ωB97M-V//r²SCAN+rVV10 gives pyrrole adsorbed on amorphous SiO2 with 4.1 F per nm² (coverage 0.69 per nm², intact) (remark: not checked against measurements; one small patch, and a learned potential made the glass; the surface is metastable, as it has a lower form) a ΔE_ads (negative means binding) of -0.53 eV.